First-principles data

* zinc blende SiGe, P_Ge–V_Si complex, ordered alloy phase, net charge -2, electron spin 1/2, defect symmetry ≈ Cs: DD-PBE0 on HSE06 geometries net spin on all the Ge atoms 0.59 electrons, net spin on all the P atoms 0.01 electrons, net spin on all the Si atoms 0.41 electrons
* α-quartz SiO2 (space group P3221), Ge on Si's site next to N on O's site, charge +1, spin 1, about C1 symmetry: DD-PBE0 on HSE06 geometries net spin on all the Ge atoms -0.01 electrons, net spin on all the N atoms 1.86 electrons, net spin on all the O atoms 0.15 electrons, net spin on all the Si atoms -0.01 electrons